Simulation summary

formula & space group & system & functional & workfunction [eV] \\
\hline
Rh$_{3}$P$_{2}$ (rhodium phosphide) & P$\bar{4}$m2, no. 115 & (111) face, outermost layer P, subsurface Rh & r2SCAN meta-GGA & 4.87 \\